Calculated properties

## (101) surface of α-cristobalite SiO₂ with a single-silanol density of 4.9 nm⁻², surface O atom (bonded to H and Si, and to Hf of the adsorbate; level with the adsorbate-free surface's top heavy atom) beside the adsorbed product of the step O-Hf(NEtMe)3* + iPrOH → O-Hf(NEtMe)2(OiPr)* + HNEtMe (earlier: Hf(NEtMe)4 binds at O-H and loses NEtMe as HNEtMe), coverage 0.61 per nm²
r2SCAN+rVV10 results
remark: the product may have lower forms
bond length O-H: 0.97 Å
bond length O-Si: 1.65 Å
bond length O-Hf (to the adsorbate): 2.54 Å